* CsNb$_{3}$S$_{6}$ (#189): r2SCAN meta-GGA ΔR between polarizations at 555 nm 17 points
* Li$_{3}$Sn (#225), wavelength: 555, thickness: 10: DFT (PBEsol) ΔR between polarizations at 555 nm 0 points
* perovskite Sc$_{3}$AlN, wavelength: 555, thickness: 200: DFT (PBEsol) ΔR between polarizations at 555 nm 0 points
* AgIr2S4 (Fd-3m), wavelength: 555, thickness: 200: DFT (PBEsol) ΔR between polarizations at 555 nm 0 points